{"formula": "Tl2SrS2", "sg": "R-3m, No. 166", "xc": "r2SCAN, averaged at 300 K", "mean hole mass [mₑ]": 0.40}
{"formula": "Y2Se3Br", "sg": "C2/m", "xc": "r2SCAN, averaged at 300 K", "mean hole mass [mₑ]": 0.74}
{"formula": "ScI3", "sg": "R-3, No. 148", "xc": "a calculation of effective masses (r2SCAN on HSE06+D3's structure, without spin-orbit coupling)", "mean hole mass [mₑ]": 0.90, "density-of-states mass of the electrons [mₑ]": 6.33, "electron mass in the lightest direction [mₑ]": 1.63, "electron mass in the heaviest direction [mₑ]": 6.36, "electrons' distance to the next band at their edge [eV]": 0.14, "density-of-states mass of the holes [mₑ]": 1.55}
{"formula": "Hg2P2Se6", "sg": "R-3", "xc": "a calculation of effective masses (r2SCAN on HSE06+D3's structure, without spin-orbit coupling)", "mean hole mass [mₑ]": 0.95, "density-of-states mass of the electrons [mₑ]": 0.39, "electron mass in the lightest direction [mₑ]": 0.13, "electron mass in the heaviest direction [mₑ]": 2.85, "electrons' distance to the next band at their edge [eV]": 0.65, "density-of-states mass of the holes [mₑ]": 1.81}
{"formula": "BiSCl", "sg": "Pmmn, No. 59", "xc": "a calculation of effective masses (r2SCAN on HSE06+D3's structure, without spin-orbit coupling)", "mean hole mass [mₑ]": 0.89, "density-of-states mass of the electrons [mₑ]": 1.16, "electron mass in the lightest direction [mₑ]": 0.28, "electron mass in the heaviest direction [mₑ]": 0.78, "electrons' distance to the next band at their edge [eV]": 1.50, "density-of-states mass of the holes [mₑ]": 1.48}
{"formula": "Zn2AlPS2", "sg": "Imm2, No. 44", "xc": "r2SCAN+rVV10, averaged at 300 K", "mean hole mass [mₑ]": 0.56}
{"formula": "PtGeS", "sg": "P213, No. 198", "xc": "a calculation of effective masses (r2SCAN on HSE06's structure, without spin-orbit coupling)", "mean hole mass [mₑ]": 0.36, "density-of-states mass of the electrons [mₑ]": 5.79, "electron mass in the lightest direction [mₑ]": 1.85, "electron mass in the heaviest direction [mₑ]": 1.85, "electrons' distance to the next band at their edge [eV]": 0.36, "density-of-states mass of the holes [mₑ]": 2.04}
{"formula": "NbS2ICl", "sg": "Cm, No. 8", "xc": "r2SCAN+rVV10, averaged at 300 K", "mean hole mass [mₑ]": 0.58}
{"formula": "Tl2WO4", "sg": "P-3m1", "xc": "r2SCAN+rVV10, averaged at 300 K", "mean hole mass [mₑ]": 2.26}
{"formula": "double perovskite Cs2InSbCl6", "xc": "a calculation of effective masses (r2SCAN on HSE06's structure, without spin-orbit coupling)", "mean hole mass [mₑ]": 0.13, "density-of-states mass of the electrons [mₑ]": 1.12, "electron mass in the lightest direction [mₑ]": 0.39, "electron mass in the heaviest direction [mₑ]": 0.39, "electrons' distance to the next band at their edge [eV]": 0.00, "density-of-states mass of the holes [mₑ]": 0.12}
{"formula": "Li4FeSb2", "sg": "Cm, No. 8", "xc": "r2SCAN, averaged at 300 K", "mean hole mass [mₑ]": 0.61}
{"formula": "Li2AgSb", "sg": "F-43m, No. 216", "xc": "r2SCAN, averaged at 300 K", "mean hole mass [mₑ]": 0.21}
{"formula": "Zr3I4Br2", "sg": "Cm, No. 8", "xc": "r2SCAN, averaged at 300 K", "mean hole mass [mₑ]": 0.66}
{"formula": "BeIn2O4", "sg": "I4/mmm", "xc": "a calculation of effective masses (r2SCAN on HSE06's structure, without spin-orbit coupling)", "mean hole mass [mₑ]": 1.36, "density-of-states mass of the electrons [mₑ]": 0.17, "electron mass in the lightest direction [mₑ]": 0.17, "electron mass in the heaviest direction [mₑ]": 0.17, "electrons' distance to the next band at their edge [eV]": 3.89, "density-of-states mass of the holes [mₑ]": 3.50}
{"formula": "TiGeTe4", "sg": "Cmc21", "xc": "r2SCAN+rVV10, averaged at 300 K", "mean hole mass [mₑ]": 0.60}
{"formula": "elpasolite Cs2AgSbCl6", "xc": "r2SCAN+rVV10, averaged at 300 K", "mean hole mass [mₑ]": 0.42}
{"formula": "Li2Ba3CuAs3", "sg": "P-6m2, No. 187", "xc": "r2SCAN+rVV10, averaged at 300 K", "mean hole mass [mₑ]": 0.43}
{"formula": "Cd7Se6Cl2", "sg": "P-4m2, No. 115", "xc": "r2SCAN+rVV10, averaged at 300 K", "mean hole mass [mₑ]": 0.99}
{"formula": "YZn3N3", "sg": "P63/mmc, No. 194", "xc": "a calculation of effective masses (r2SCAN on HSE06's structure, without spin-orbit coupling)", "mean hole mass [mₑ]": 0.87, "density-of-states mass of the electrons [mₑ]": 0.16, "electron mass in the lightest direction [mₑ]": 0.16, "electron mass in the heaviest direction [mₑ]": 0.19, "electrons' distance to the next band at their edge [eV]": 1.27, "density-of-states mass of the holes [mₑ]": 1.62}
{"formula": "YGeSbO6", "sg": "R3, No. 146", "xc": "a calculation of effective masses (r2SCAN on HSE06's structure, without spin-orbit coupling)", "mean hole mass [mₑ]": 5.73, "density-of-states mass of the electrons [mₑ]": 0.46, "electron mass in the lightest direction [mₑ]": 0.42, "electron mass in the heaviest direction [mₑ]": 0.59, "electrons' distance to the next band at their edge [eV]": 2.39, "density-of-states mass of the holes [mₑ]": 17.80}
{"formula": "SrAgP", "sg": "P63/mmc, No. 194", "xc": "r2SCAN+rVV10, averaged at 300 K", "mean hole mass [mₑ]": 0.195}
{"formula": "As2Te3", "sg": "P-3m1, No. 164", "xc": "r2SCAN, averaged at 300 K", "mean hole mass [mₑ]": 0.22, "measured": "As2Te3 (monoclinic, P21/c): hole mass 0.5 m_e (density-of-states)"}
{"formula": "PbCN2", "sg": "P21/m, No. 11", "xc": "r2SCAN+rVV10, averaged at 300 K", "mean hole mass [mₑ]": 0.65}
{"formula": "TlInCl2", "sg": "Amm2, No. 38", "xc": "r2SCAN+rVV10, averaged at 300 K", "mean hole mass [mₑ]": 0.45}